formula & symmetry & system & theory & result \\
\hline
Ga2 Mn5 Si1 & Cmcm, No. 63 & double counting: fixed, bands: r2scan, kelvin: 600 & r2SCAN+DMFT at 600 K with a fixed double counting & resistivity change with the assumed scattering rate scaled by 0.1 2 %; thermoelectric power factor S²σ of the paramagnetic phase at 600 K from DMFT 0.2 μW/(cm K²); paramagnetic DMFT electronic thermal conductivity at 600 K 7.1 W/(m K) \\
Ni9 Re7 & I4/mmm, No. 139 & - & r2SCAN+DMFT at 600 K with a fixed double counting & resistivity change with the assumed scattering rate scaled by 0.1 83 % \\
AuBe5-type ZrNi5 & - & - & r2SCAN+DMFT at 600 K with a fixed double counting & resistivity change with the assumed scattering rate scaled by 0.1 74 % \\
Co1 Fe5 Ge6 & P2/m, No. 10 & - & r2SCAN+DMFT at 600 K with a fixed double counting & resistivity change with the assumed scattering rate scaled by 0.1 22 %; paramagnetic DMFT electronic thermal conductivity at 600 K 15.3 W/(m K) \\
Ca1 Er2 Fe4 Ge4 & Immm, No. 71 & - & r2SCAN+DMFT at 600 K with a fixed double counting & resistivity change with the assumed scattering rate scaled by 0.1 5 %; paramagnetic DMFT electronic thermal conductivity at 600 K 6.7 W/(m K) \\
D03 triiron aluminide & - & j: 0.3, double counting: fixed, bands: r2scan, kelvin: 600 & r2SCAN+DMFT at 600 K with J = 0.3 eV and a fixed double counting & resistivity change with the assumed scattering rate scaled by 0.1 38 %; paramagnetic DMFT electronic thermal conductivity at 600 K 9.8 W/(m K) \\
Be3 Co4 V1 & R-3m, No. 166 & double counting: fixed, bands: r2scan, kelvin: 600 & r2SCAN+DMFT at 600 K with a fixed double counting & resistivity change with the assumed scattering rate scaled by 0.1 87 % \\
Heusler Ni2MnSb & Fm-3m & j: 1.2, double counting: fixed, bands: r2scan, kelvin: 600 & r2SCAN+DMFT at 600 K with J = 1.2 eV and a fixed double counting & resistivity change with the assumed scattering rate scaled by 0.1 34 %; paramagnetic DMFT electronic thermal conductivity at 600 K 16.3 W/(m K) \\
NdNiO2 & P4/mmm & - & r2SCAN+DMFT at 600 K & resistivity change with the assumed scattering rate scaled by 0.1 88 % \\
Al8 Mn4 Sc1 & I4/mmm, No. 139 & - & r2SCAN+DMFT at 600 K with a fixed double counting & resistivity change with the assumed scattering rate scaled by 0.1 53 % \\
Co1 Nd2 S1 & Cmcm, No. 63 & - & r2SCAN+DMFT at 600 K with a fixed double counting & resistivity change with the assumed scattering rate scaled by 0.1 85 % \\
Mn1 Pt1 Zn2 & Fm-3m, No. 225 & double counting: fixed, bands: r2scan, kelvin: 600 & r2SCAN+DMFT at 600 K with a fixed double counting & resistivity change with the assumed scattering rate scaled by 0.1 1 %; thermoelectric power factor S²σ of the paramagnetic phase at 600 K from DMFT 0.1 μW/(cm K²); paramagnetic DMFT electronic thermal conductivity at 600 K 9.1 W/(m K) \\